{"formula": "Y6RhPt5", "sg": "Immm", "xc": "DFT-r2SCAN", "ε2^inter(0.5 eV)": 18, "ε2^inter(0.75 eV)": 7.7, "ε2^inter(1 eV)": 6.3, "ε2^inter(1.25 eV)": 11, "ε2^inter(1.5 eV)": 13, "ε2^inter(2 eV)": 9.0}
{"formula": "CaSc5", "sg": "Cm, #8", "xc": "DFT-r2SCAN", "C44 [GPa]": 26.8, "C55 [GPa]": 33.0, "C66 [GPa]": 29.2, "C15 [GPa]": -7.4, "C25 [GPa]": 7.9, "C35 [GPa]": 6.7}
{"formula": "Y3In2Ga3O12 garnet", "xc": "r2SCAN + spin-orbit coupling", "spin splitting of the valence band [meV]": 0.00, "coefficient α of the SOC-induced valence-band spin splitting [eV Å]": 0.00, "spin-splitting energy ΔE (CB) [meV]": 0.00, "conduction-band spin-splitting constant α [eV Å]": 0.00}
{"formula": "Ca3Ga4Ge2", "sg": "P-62m", "xc": "DFT-r2SCAN", "reflectivity (450 nm) [%]": 63, "reflectivity (550 nm) [%]": 63, "reflectivity (633 nm) [%]": 60, "reflectivity (650 nm) [%]": 59}
{"formula": "YIr2AlB", "sg": "Cmcm, #63", "case": "193Ir Mössbauer spectrum", "xc": "DFT-r2SCAN", "Ir Mössbauer isomer shift with respect to iridium metal [mm/s]": 0.80}
{"formula": "Rb2Ra3Br8", "sg": "C2/m, #12", "xc": "r2SCAN+rVV10", "Rb 4p orbital occupancy per atom": 6.0, "occupied Rb 4p band center relative to the valence band maximum [eV]": -8.85, "Br 4p orbital occupancy per atom": 5.8, "occupied Br 4p band center relative to the valence band maximum [eV]": -0.60}
{"formula": "Na5Hf2F13", "sg": "C2/m, #12", "xc": "DFT-r2SCAN", "electron effective mass along [010] [mₑ]": 0.67, "electron effective mass me* at 11° from c [mₑ]": 0.68, "mn* at 11° to the bc-plane normal [mₑ]": 0.74}
{"formula": "Cs2HfSe3", "sg": "Cmcm, #63", "xc": "DFT-HSE06", "calculated minimum direct band gap [eV]": 2.37, "calculated band gap with SOC [eV]": 2.34, "calculated spin-orbit-corrected direct band-gap energy [eV]": 2.34}
{"formula": "K2TeBr6", "sg": "P4/mnc", "xc": "r2SCAN+rVV10", "effective mass of electrons [mₑ]": 0.64}
{"formula": "Hf2PdAl3", "sg": "P63/mmc, #194", "xc": "DFT-r2SCAN", "fractional change in magnetic moment per fractional change in volume": 1.76, "B [GPa]": 140}
{"formula": "La6BiAs2Te3", "sg": "C2/m, #12", "xc": "r2SCAN+rVV10", "resistivity × MFP, worst axis [×10⁻¹⁶ Ω m²]": 43.9}
{"formula": "PbMgBr4", "sg": "P2/m, #10", "xc": "r2SCAN + spin-orbit coupling", "spin splitting of the valence band [meV]": 0.00, "coefficient α of the SOC-induced valence-band spin splitting [eV Å]": 0.00, "spin-splitting energy ΔE (CB) [meV]": 0.00, "conduction-band spin-splitting constant α [eV Å]": 0.00}